DFT results

Crystal  Symmetry  System  Theory  Result
rhombohedral Ru$_{2}$RhNi$_{2}$Ti$_{5}$  R$\bar{3}$m, no. 166  -  DFT (r2SCAN)  D$_{calc}$ 7.770 g/cc; average nearest-neighbor distance 2.528 angstrom; lattice parameter along the a axis 4.280 angstrom; unit cell dimension c 26.74 angstrom; mean distance between the Ti site and its first-shell neighbors 2.804 angstrom
monoclinic Pd$_{6}$MnNiS$_{8}$  P2/m, no. 10  -0.5% uniaxial strain along [100]  PBEsol+DMFT  computed VBM–CBM gap 0.00 eV